reaction Ru(cymene)(tmm)* → Ru(cymene)* + tmm* on Ru(0001) precovered with 7.5 CO per nm², 1.59 nm² cell, cymene: p-cymene, tmm: trimethylenemethane | optB88-vdW//rev-vdW-DF2 (remark: the same calculation in rev-vdW-DF2 missed its lab check on clean surfaces' barriers; the path may rise further; any barrier to entering the layer is left out; only an estimate, as no saddle converged) | transition-state energy relative to the gas-phase reactant: -0.64 eV
the reaction MoCp2Cl2* → Mo(cyclo[CCHCHCHCH])CpCl2* + H* on Mo(110) precovered with 1.7 (Cp) per nm², 1.75 nm² cell | optB88-vdW//rev-vdW-DF2 (remark: the same calculation in rev-vdW-DF2 missed its lab check on clean surfaces' barriers; the barrier may be too low, as DFT didn't follow the whole path; any barrier to entering the layer is left out) | transition-state energy relative to the gas-phase reactant: -2.16 eV